DFT results

Task: estimate the HSE06 ΔSCF on r2SCAN+rVV10 geometries result for a surface Zn atom (bonded to 4 O; 1.3 Å below the adsorbate-free surface's top heavy atom; Zn-O 1.98 to 2.10 Å) beside the adsorbed product of the step OH* + AcOH → OAc* + H2O on (0001)-oriented wurtzite-phase ZnO, surface-hydroxylated to 5.6 bridging OH groups/nm² (coverage = 0.92/nm2) (remark: the slab has an unscreened polarization field; the slab's own field lowers the top's lines by roughly 0.2 eV against the substrate's; the product may have lower forms).
Answer: zinc 2p3/2 core-electron binding energy shift (ΔCEBE) from the same level in the substrate 0.84 eV